First-principles data

the reaction CCH2CH2CO* → CCHCH2CO* + H* on Ru(0001) | RPBE//rev-vdW-DF2 (remark: not checked against measurements) | reaction energy with each species adsorbed separately 0.19 eV
dissociation of adsorbed CoH(PF3) into adsorbed Co(PF3) and H on the Al/Co-terminated CoAl(110) surface | RPBE//rev-vdW-DF2 (remark: this method puts whole depositions too far uphill; a ligand is bound by another atom than usual; the program warned about an electronic state) | reaction energy with each species adsorbed separately -0.06 eV
Hf(NH3)* → Hf* + NH3* on the Hf/N-terminated HfN(100) surface | RPBE//rev-vdW-DF2 (remark: this method puts whole depositions too far uphill; the program warned about an electronic state) | reaction energy with each species adsorbed separately 0.24 eV
SiO2(101) surface (α-cristobalite) bearing 4.9 OH/nm² as single silanols, reaction O-SiH2(NHtBu)* + NH3 → O-SiH2(NH2)* + tBuNH2 (co-reactant's ligand exchange; following O-H* + SiH2(NHtBu)2 → O-SiH2(NHtBu)* + tBuNH2; the grafted Si is bonded to one O of the surface), 1.63 nm² cell | r²SCAN+rVV10 (remark: not checked against measurements; the by-product is still bonded) | ΔE_rxn from the separated reactants to the adsorbed products, prior to desorption -0.02 eV | E_des (product) 0.44 eV